When a neutral C antisite on the Sn site in CNb2Sn MAX phase (P63/mmc, hexagonal) (32-atom supercell, referenced to the pure elements) is calculated with r²SCAN (remark: doubtful: it includes the strain energy of another functional's geometry), the ΔEf is 2.30 eV. When Hf2TiN3 (P-3m1) is calculated with PET-MAD-S 1.6 (machine-learned potential), the volume is 11.0 Å³/atom. When the (11-20) surface of TlGaPAs (P3m1) (8.2 Å film) is calculated with LDA, the conduction band minimum below the vacuum level is 4.23 eV. We ran optB88-vdW on the (010) surface of AsNbPTa (Imm2, orthorhombic) (10.2 Å thick film) and found that its WF is 4.51 eV. When the (110) surface of B2 muriate of potash (16.3 Å thick film) is calculated with HSE06@PBE, the IP is 6.57 eV. In the lab, KCl (Fm-3m) shows an ionisation energy of 8.72 eV (photoelectric threshold). When NbO8TaV2 (C222, orthorhombic) is calculated with SevenNet-l3i5 (machine-learned potential), the bulk modulus B is 141 GPa. We ran PW91 on a neutral O vacancy (site 3 of 5) in Si5P6O25 (R-3) (36-atom cell, from the pure elements) (remark: doubtful: it includes the strain energy of another functional's geometry) and found that its ΔEf is 4.99 eV. When the (001) surface of fcc titanium (12.3 Å thick film) is calculated with WC, the mean density of states in a window of roughly ±0.2 eV centred on EF is 2.090 states/eV per atom. When Al2GaInN4 (Pm, monoclinic) is calculated with PBEsol, the length of lattice vector a is 5.240 Å, the b-axis lattice constant is 3.220 Å, the c-axis lattice parameter is 5.607 Å and the β angle of the conventional unit cell is 90.33 degrees. When the (11-20) surface of TlSbTe2 (R-3m) (11.2 Å film) is calculated with r²SCAN, the IP is 4.45 eV. When Ge3Si5Sn2 (R3m, rhombohedral) is calculated with PBEsol (remark: doubtful: it includes the strain energy of another functional's geometry), the heat of formation is 0.09 eV atom⁻¹. When a neutral Mo vacancy in WMoN2 (Pmm2) (32-atom cell) is calculated with PBE, the mean density of states in a window of roughly ±0.4 eV centred on EF is 0.436 states/eV per atom. We ran PW91 on the (11-20) surface of CSi3 (P3m1) (6.8 Å film) and found that its conduction band minimum below the vacuum level is 4.59 eV. We ran r2SCAN+D3(BJ) on the (10-10) surface of HgZnSe2 (P63mc) (10.8 Å film) and found that its IP is 5.50 eV. We ran PBEsol on a sheet of BiSbSe3 and found that its length of lattice vector a is 4.052 Å, its b-axis lattice constant is 7.024 Å, its mean nearest-neighbour distance is 2.844 Å, its separation of the outermost nuclei along the surface normal is 6.916 Å and its average distance d_avg from Se to the 3 nearest atoms is 2.868 Å. When Al substituting for Cd in a sheet of CdI2 (under +2.25% of biaxial strain in its plane, 14.3% Al) is calculated with PBE, the conduction band minimum below the vacuum level is 4.13 eV. We ran PBEsol on AlLa2LuO6 (C2/m, monoclinic) (remark: doubtful: the cell and its end members may not have kept one structure) and found that its energy of mixing ΔE_mix (reference states: LaAlO3 and LaLuO3, both in space group Imma) is 39.26 meV/atom. We ran PBE on the (10-10) surface of hcp cobalt metal (P63/mmc, hexagonal) (13.0 Å thick film) and found that its mean density of states in a window of roughly ±0.2 eV centred on EF is 0.945 states/eV per atom, its DOS spin polarization near EF is -66.69 % and its maximum spin magnetic moment on a single atom is 1.842 Bohr magnetons. When a neutral missing O atom (next to 1 Hf and 2 Zr) in Hf2O8TiZr (Pm, monoclinic) (24 atoms/cell) is calculated with B3LYP, the calculated largest spacing between adjacent energy levels near the Fermi level is 3.469 eV and the calculated highest occupied to lowest unoccupied eigenvalue gap is 1.099 eV. We ran PBEsol on the (11-20) surface of Co2Pd (P-3m1) (3.8 Å film) and found that its mean density of states in a window of roughly ±0.2 eV centred on EF is 1.133 states/eV per atom, its DOS spin polarization near EF is -68.90 % and its maximum spin magnetic moment on a single atom is 1.928 Bohr magnetons. When Al at the Si position (site 5 of 11) in PbSi11 (P3m1, trigonal) (1/44 substitution) is calculated with r²SCAN, the mean density of states in a window of roughly ±0.4 eV centred on EF is 0.064 states/eV per atom. We ran PW91 on the (010) surface of Ta2AsP (Imm2) (6.8 Å film) and found that its WF is 4.78 eV. When AlAs2In3P2 (P1, triclinic) is calculated with PET-OMAD-S+D3(BJ) (machine-learned potential), the volume is 24.6 Å³/atom. We ran rev-vdW-DF2 on Mo3S8W (Pmm2, orthorhombic) and found that its heat of formation is -1.02 eV atom⁻¹. When MoSTe (P-3m1, trigonal) is calculated with LDA, the calculated highest occupied to lowest unoccupied eigenvalue gap is 0.000 eV. When the (111) surface of L12 Fe3Pt (Pm-3m) (4.2 Å film) is calculated with WC, the mean density of states in a window of roughly ±0.2 eV centred on EF is 1.263 states/eV per atom, the DOS spin polarization near EF is -61.38 % and the maximum spin magnetic moment on a single atom is 2.802 Bohr magnetons. We ran PBEsol on Pt substituting for Co in CoNiSi2 (Pmmm) (under -3.6% of biaxial strain in the (100) plane, 1 in 8) and found that its substitutional energy is 1.03 eV. When the (110) surface of LaOS (Cmce, orthorhombic) (5.4 Å thick film) is calculated with r²SCAN, the mean nearest-neighbour distance is 2.155 Å, the separation of the film's two opposite outermost atomic planes is 4.507 Å and the shortest interatomic contact is 2.110 Å. When the (101) surface of Pb2Pd (I4/mcm, tetragonal) (11.1 Å thick film) is calculated with r²SCAN, the WF is 4.03 eV. When the (100) surface of rutile chromium(IV) oxide (P42/mnm, tetragonal) (8.9 Å thick film) is calculated with PBE, the surface formation energy is 0.90 J/m². When vanadium at the Ti position in CHfN2Ti2 (I4/mmm, tetragonal) (1/10 substitution) is calculated with PBE, the mean density of states in a window of roughly ±0.4 eV centred on EF is 0.374 states/eV per atom, the DOS spin polarization near EF is 2.38 %, the net spin magnetisation per cell is 0.810 Bohr magnetons and the maximum spin magnetic moment on a single atom is 0.860 Bohr magnetons. When O8Si2SnTi (P3, trigonal) is calculated with rigid-ion Morse (force field) (remark: doubtful: the cell and its end members may not have kept one structure), the energy of mixing ΔE_mix (reference states: TiSiO4 and SnSiO4, both in space group P321) is -1.084 meV/atom.